We ran DFT-HSE06 on V_P in indium phosphide (net spin moment: 1 μB for charge +2, 0 μB for charge +1) (remark: one charge is never the lowest (negative U); one vibration describes it poorly; from an extrapolated curve; such values missed their lab check) and found that its Huang–Rhys factor for lattice relaxation after the charge-state change +1 → +2, evaluated in charge state +2 is 100. We ran optB88-vdW//rev-vdW-DF2 on the reaction Ni(dmap)* → Ni(CH3N(CH2)CH2CH(CH3)O)* + H* on Ni-terminated δ-Ni2Si(100) (axes b < a < c) (dmap: 1-dimethylamino-2-propoxide) (remark: the same calculation in rev-vdW-DF2 missed its lab check; the barrier may be too low, as DFT didn't follow the whole path) and found that its activation energy from the adsorbed reactant is 1.33 eV. We ran optB88-vdW//rev-vdW-DF2 on AlFI₃ on Al/Ir-terminated IrAl(110) (remark: the same calculation in rev-vdW-DF2 missed its lab check; a bond is so stretched that an adsorbate may be little more than its pieces; some starts fell apart, so it may be short-lived) and found that its formation energy relative to Al(s), HF(g), HI(g) and H₂(g) is -7.70 eV. When Mg interstitial in a-Si₃N₄ (defect charge 0, ensemble average over cells) is calculated with DD-PBE0 on r2SCAN geometries (remark: not checked against measurements; a learned potential made the glass; the guest binds to a flaw of the glass in some cells), the ΔE‡ for 10 Å migration from the lowest-energy site is 3.74 eV. When H interstitial migration in tantalum nitride (P6̄2m, #189) (slowest diffusion direction, in the (001) plane, tunneling neglected) is calculated with RPBE + harmonic transition-state theory on rescaled r2SCAN geometries and vibrations (remark: not checked against measurements), the base-10 logarithm of the diffusivity D (m²/s) at 100 °C is -45.2, the base-10 logarithm of the diffusivity D (m²/s) at 400 °C is -27.7, the base-10 logarithm of the diffusivity D (m²/s) at 800 °C is -19.6, the diffusion activation energy Q (from the slope of the Arrhenius plot at 400 °C) is 2.91 eV and the log₁₀ of the diffusivity prefactor in m²/s at 400 °C is -5.9. We ran rev-vdW-DF2 on the (001) surface of WSi2 (I4/mmm) (outer planes as cut: Si/Si/W/Si at depths of 0.0/1.3/2.6/3.9 Å, axes: 3.2 × 3.2 × 7.9 Å) (remark: not checked against measurements) and found that its electron work function is 5.29 eV. Experimentally, WSi2 (I4/mmm) has a work function of 4.62 eV. We ran r2SCAN-D4/SMD//B3LYP-D4 on Hf–N bond breaking by HF(aq) aided by H₃O⁺(aq) at an oxidized hafnium nitride surface (cluster model: Hf(OH)₃-NHHf(OH)₃) (explicit solvation by 3 extra waters, 1 molar etchant in preassociated form, bond from metal to entering group formed first) (remark: this method missed its lab check; rough, as its top isn't a saddle; the metal has fewer neighbors than in many solids, so may react far more easily than its film; the metal may hold too few waters; ωB97M-V's barriers on metals are below measured ones; forms with a further bridge, which can be much lower, were left out) and found that its Gibbs energy of activation at 25 °C taken as the largest increase from the reactants or any preceding minimum is 61.7 kJ mol⁻¹ and its log10 of the reaction rate per bond in 1/s from the Eyring equation at 25 °C with the preassociated etchant complex at 1 M is 2.0. We ran DFT (LDA) on LaScO₃ perovskite (single-domain P21/c phase at 0 K, (111) thin film with 0% in-plane biaxial strain, axes a_pc ≤ b_pc ≤ c_pc, strain held fixed) (remark: not checked against measurements; functionals give different space groups) and found that its out-of-plane dielectric constant between fields of ±1 MV/cm is 29.5, its induced polarization along the film normal at E = 1 MV/cm is 2.52 μC/cm2 and its out-of-plane energy storage density at 1 MV/cm is 1.26 J/cm³. We ran LAK on r2SCAN geometries on an O atom (bonded to 1 Ga and 2 Zn; 3.54 Å from the defect) at an O vacancy holding one H (charge -1; as H on metal; the missing O was bonded to 1 In, 2 Ga and 1 Zn; nearest metals Ga at 1.8 Å, In at 2.5 Å, Ga at 2.5 Å, Zn at 2.7 Å and Zn at 2.9 Å) in low-density a-InGaZnO₄ (ρ = 5.53 g/cm³) (remark: such values missed their lab check; a learned potential made the glass; it may ionize in a larger cell; metals trap two of the electrons, and in HSE06 such forms are almost never as stable as charge +1; includes a lasting rearrangement of the glass) and found that its ¹⁷O quadrupolar coupling constant C_Q is -4.45 MHz. When the reaction Si-N + HF → Si-F + H-N of one molecule with one Si-N bond in Si₄₀O₄₀N₁₈C₁₀H₁₄ model of amorphous SiOCN with 11 at.% hydrogen (one reaction site chosen for a low transition state: 1.73 Å bond, attacked Si with 2 O, 1 N and 1 C nearest neighbors, leaving N 3-fold coordinated by Si at 107° and 135° to the bond) is calculated with rev-vdW-DF2 on r2SCAN+rVV10 geometries (remark: barely checked against measurements; the glass is a bond-switching model; probably about 0.2 eV too low, to judge by coupled cluster on molecules; the highest of 2 saddles; the attacked bond doesn't fully break), the transition-state energy relative to the gas-phase molecule and pristine glass is 0.10 eV and the barrier to reaction from the molecule's energetically most favourable state beside the bond is 0.65 eV. We ran rev-vdW-DF2 on H loss from adsorbed SiHN(C(CH₃)(NCH(CH₃)₂))(CH(CH₃)₂) to give SiN(C(CH₃)(NCH(CH₃)₂))(CH(CH₃)₂)* and H* on the Si termination of NiSi₂(111) (remark: this method missed its lab check) and found that its activation energy from the adsorbed reactant is 0.42 eV. When the reaction C3H4F3S* → C3H3F3 + S* + H* at a full inhibitor layer of CF3C2H4SH (bound by CF3C2H4SH + NH2* → C3H4SF3* + NH3; 3.4 per nm²) on amorphous Si₃N₄ with 4.3 NH₂ and 4.3 NH per 100 Å² of surface (1.16 nm² supercell) is calculated with transition-state theory on ωB97M-V//r2SCAN+rVV10 (remark: r2SCAN+rVV10 missed its lab check on layers' densities and losses; its edge-sharing tetrahedra may be unusually reactive; one patch of a glass that a learned potential made; the slab has a lower form), the Arrhenius parameter E_a for the forward rate constant at 250 °C is 2.23 eV, the common logarithm of the forward-reaction rate coefficient in s⁻¹ at 250 °C is -8.5, the decadic logarithm of the reverse reaction rate constant, k in s⁻¹, at 250 °C is 0.2, the Arrhenius activation energy for product desorption into the gas phase at 250 °C is 0.40 eV and the base-10 logarithm of the product desorption rate constant in s⁻¹ at 250 °C is 12.3. We ran RPBE//rev-vdW-DF2 on decomposition of surface-bound CH₂OH to CH₂* and OH* on Ru/Si-terminated CsCl-type RuSi (110) and found that its activation energy from the adsorbed reactant is 0.34 eV. When the gas-phase dissociation BMe(OH) → B(OH) + CH3 is calculated with PBE0-D3(BJ)//ωB97X-D3(BJ) (remark: not checked against measurements), the energy required to break the bond at T = 0 K is 2.62 eV. When N(CH₃)₃ adsorbed on Al-terminated γ-TiAl(110) is calculated with optB88-vdW//rev-vdW-DF2 (remark: the same calculation in rev-vdW-DF2 missed its lab check on binding energies), the harmonic-oscillator adsorption free energy at 10 Pa, 200 °C is 0.16 eV, the harmonic-oscillator adsorption free energy at 10 Pa, 300 °C is 0.41 eV and the harmonic-oscillator adsorption free energy at 10 Pa, 400 °C is 0.66 eV. We ran r2SCAN+rVV10//rev-vdW-DF2 on the reaction H2* → 2 H* on Ru(0001) precovered with 1.9 PhEt per nm² (1.59 nm² cell, PhEt: ethylbenzene) (remark: the same calculation in rev-vdW-DF2 missed its lab check on clean surfaces' barriers; an adsorbed state may be short-lived) and found that its activation energy from the adsorbed reactant is 0.06 eV. When a free-standing (110) film of 8 cation layers cut from rutile (P42/mnm) SnO2 (bare) is calculated with r2SCAN+rVV10 (remark: not checked against measurements), the mean effective coordination number CN_eff for cation plane 1 from the top surface and its counterpart from the bottom surface is 5.3, the mean effective coordination number CN_eff for cation plane 2 from the top surface and its counterpart from the bottom surface is 6.0, the mean effective coordination number CN_eff for cation plane 3 from the top surface and its counterpart from the bottom surface is 6.0 and the mean effective coordination number CN_eff for cation plane 4 from the top surface and its counterpart from the bottom surface is 6.0. We ran DFT-PBEsol on rutile-structured TiO₂ ((110) film at +2% biaxial strain, space group Ima2, the ideal rutile cell's axes a ≤ b) (remark: not checked against measurements; functionals disagree on how polar it is; undoped rutile TiO2 comes out much too soft) and found that its average a-axis polar displacement of titanium atoms is 0.000 Å, its average polar displacement of Ti along b is 0.000 Å and its mean Ti polar displacement along the c axis is 0.042 Å. When Ti-substituted Pbca Hf₀.₅Zr₀.₅O₂ (antipolar orthorhombic), Ti/(all cations) = 6.25% (epitaxial constraint: polar phase (001), biaxial strain +2%, orientation of lowest energy for this phase, 1 SQS, Hf₁₅Zr₁₅Ti₂O₆₄) is calculated with r2SCAN+rVV10, the mean Bader net atomic charge on titanium is 2.35 e, the mean Bader net atomic charge on hafnium is 2.73 e, the mean Bader net atomic charge on zirconium is 2.69 e and the mean Bader net atomic charge on oxygen is -1.34 e. We ran binary-encounter-Bethe (BEB) theory on Hartree-Fock orbitals with an ωB97M-V threshold on gaseous SF2 (name: sulfur difluoride) (remark: not checked against measurements) and found that its total electron ionization cross section at 100 eV is 4.86 Å², its total electron ionization cross section at 200 eV is 4.26 Å², its total electron ionization cross section at 500 eV is 2.72 Å² and its total electron ionization cross section at 1000 eV is 1.71 Å². We ran HISS on molecular O₂ trapped interstitially in an amorphous In/Ga/Zn oxide, In:Ga:Zn = 4:2:3 (site beside a cavity, triplet O₂ when q = 0, metal-bonded through only one O, O–In bond length 2.58 Å) (remark: a learned potential made the glass; not checked against measurements, and a related check on crystals missed; one site in one model) and found that its (0/-2) charge transition level below the CBM is 1.24 eV, its (0/-1) charge transition level below the CBM is 1.37 eV and its (-1/-2) charge transition level below the CBM is 1.10 eV. We ran DFT-HSE06 on interstitial O in amorphous In-Ga-Zn oxide (In:Ga:Zn = 4:1:1) (at a site where it rests at charge 0 as a peroxide ion, with O bonded to Zn at 2.01 Å, In at 2.21 Å, In at 2.65 Å, and O bonded to In at 2.20 Å, In at 2.26 Å) (remark: a learned potential made the glass; not checked against measurements, and a related check on crystals missed; a single hole may be bound too weakly; one site in one model; includes a lasting rearrangement of the glass) and found that its (0/-1) charge transition level below the CBM is -0.21 eV, its (-1/-2) charge transition level below the CBM is 0.78 eV, its (0/-1) charge transition level above the VBM is 2.50 eV and its (-1/-2) charge transition level above the VBM is 1.51 eV. We ran transition-state theory on HSE06-D3(BJ)//r2SCAN+rVV10 with a CCSD(T) cluster correction on the reaction SiH2Cl2(g) + H* → SiH2Cl* + HCl(g) (exchange with a surface group; the two bonds swap partners) at a surface C atom on H-covered 4H-SiC(000-1) (0.98 nm² cell) (remark: not checked against measurements) and found that its log10 of the pseudo-first-order rate constant (s⁻¹) for reaction of a free site with the gas at 1 Torr and 1100 °C is -6.6, its log10 of the pseudo-first-order rate constant (s⁻¹) for reaction of a free site with the gas at 1 Torr and 1350 °C is -5.2, its log10 of the pseudo-first-order rate constant (s⁻¹) for reaction of a free site with the gas at 1 Torr and 1600 °C is -4.2 and its log10 of the rate constant (s⁻¹) for reaction from the adsorbed state at 1100 °C is 2.2. When an O atom (bonded to 1 In and 3 Zn; 3.28 Å from the defect) at interstitial H (charge +1; as a hydroxyl; nearest metals Zn at 2.3 Å, In at 2.3 Å, Zn at 2.4 Å, Ga at 2.7 Å and Zn at 3.0 Å) in amorphous multicomponent oxide with In, Ga and Zn cations in a mole ratio of 2:1:3 is calculated with HSE06 on r2SCAN geometries (remark: such values missed their lab check; a learned potential made the glass), the ¹⁷O quadrupolar coupling constant C_Q is -2.68 MHz. When Sr_Ga in monoclinic gallium(III) oxide (4i Wyckoff site, 6 O neighbours, mean distance 2.00 Å) is calculated with DFT-HSE06 (remark: a lower state may be missing; the host's gap may be too narrow; not checked against measurements), the (0/-1) charge transition level above the VBM is 0.90 eV and the (0/-1) charge transition level below the CBM is 3.32 eV. We ran r2SCAN-D4/SMD//B3LYP-D4 with no outer waters on the aqueous conversion of [YCl(H2O)7]²⁺ (dodecahedral, singlet) to [YCl(H2O)6]²⁺ (capped octahedral, singlet) (water gained or lost referenced to the liquid) (remark: not checked against measurements) and found that its standard Gibbs free energy change at 25 °C is 11.1 kJ mol⁻¹. When the Ga + Ru system (two neutral atoms in free space) (lowest-energy state found, with respect to the isolated atoms) is calculated with scalar-relativistic Hartree-Fock (remark: not checked against measurements), the interaction energy ΔE_int at 0.7 Å is 614.3 eV, the interaction energy ΔE_int at 0.8 Å is 368.3 eV, the interaction energy ΔE_int at 0.9 Å is 231.0 eV, the interaction energy ΔE_int at 1 Å is 147.7 eV, the interaction energy ΔE_int at 1.1 Å is 95.39 eV and the interaction energy ΔE_int at 1.2 Å is 62.34 eV. When BH₃ on fluorinated monoclinic HfO₂(1̄11) with 18.3 F/nm² (non-dissociative adsorption, θ = 0.76 nm⁻²) is calculated with rev-vdW-DF2//r2SCAN+rVV10 (remark: not checked against measurements; counts from the monomer, though the vapour can be largely dimers; the surface is metastable, as it has a lower form), the adsorption energy, defined as E(adsorbate/surface) − E(surface) − E(free adsorbate) is -0.67 eV. When the band of the bend of SiH bonded to three Si (mixed with the bend of H bonded to Ge and Si; 2 modes per cell) at the reacting site after the step GeH3* → GeH* + H2(g) (at two bonded surface atoms (Si-GeH3 and Si-H)) on otherwise H-terminated Si(110) (cell area 1.3 nm²) is calculated with r2SCAN+rVV10 (remark: the product may have lower forms), the proportion of the band due to the named motion is 70 %. We ran DFT-HSE06 on a single N-for-O substitution in an amorphous oxide with cation composition In:Ga:Zn = 10:1:1 (O site originally coordinated by two Ga at 1.84 and 1.86 Å and one Zn at 1.94 Å) (remark: a learned potential made the glass; not checked against measurements, and a related check on crystals missed; a single hole may be bound too weakly; one site in one model; includes a lasting rearrangement of the glass) and found that its effective U parameter (correlation energy) is 0.04 eV. We ran ωB97M-V/SMD//B3LYP-D4 on the aqueous cleavage of the Si-C bond of Si(OH)3-CH2Cl (a cluster model of a low-k film, as made or after a plasma) by OH⁻ (extra explicit waters: 3, etchant: 1 M, mechanism: associative) (remark: this method missed its lab check) and found that its contribution of the gas-phase electronic energy to Δ‡G at T = 25 °C is 57.0 kJ mol⁻¹, its continuum solvation correction ΔΔG_solv to the free-energy barrier at 25 °C is 34.0 kJ mol⁻¹, its zero-point component ΔE_ZPE of the Gibbs activation energy at 25 °C is -1.7 kJ mol⁻¹, its thermal correction to ΔH‡ at 25 °C (ZPE not included) is -1.6 kJ mol⁻¹ and its -TΔS term in the Gibbs free energy barrier at 25 °C is 4.5 kJ mol⁻¹. When Si–O bond cleavage in Si(OH)F₂-OSiH₃ (a cluster model of SiO₂) by F⁻ in aqueous solution (extra explicit waters: 3, etchant: 1 M, mechanism: associative) is calculated with LC-ωPBE-D3(BJ)/SMD//B3LYP-D4 (remark: this method missed its lab check), the Gibbs energy of activation at 25 °C taken as the largest increase from the reactants or any preceding minimum is 65.4 kJ mol⁻¹ and the base-10 logarithm of the per-bond Eyring rate in s⁻¹ at 25 °C and an etchant concentration of 1 mol L⁻¹ is 1.3.